Simulation summary

chlorinated (0001) face of α-phase Al$_{2}$O$_{3}$ with surface densities of 5.1 nm⁻² for terminal Cl and 5.1 nm⁻² for μ-OH, etch step *AlCl + *O + HF(g) + HF(g) → *AlCl-F + *O-H + HF(g) (HF splitting its H-F bond over AlCl and O, with a second HF as the proton's relay), in-plane cell area of 1.37 nm² by r2SCAN+rVV10 (remark: the saddle covers only a later part of the step) => Al-F distance at the transition state (a bond that the reaction forms) 2.08 Å, F-H distance at the transition state (a bond that the reaction forms) 1.30 Å, O-H distance at the transition state (a bond that the reaction forms) 1.00 Å, F-H distance at the transition state (a bond that the reaction breaks, shorter of two) 1.06 Å, F-H distance at the transition state (a bond that the reaction breaks, longer of two) 1.55 Å